Simulation summary

A (100)-oriented surface of Y3Pd2 in No. 127 (7.7 Å film) was studied in HSE06 (remark: doubtful: it includes the strain energy of another functional's geometry), where its surface energy equals 1.19 J/m².

Within r²SCAN, Hf5NbN6 in No. 155 is found to have a density of states within about 0.4 eV of the Fermi level of 0.273 states/eV per atom.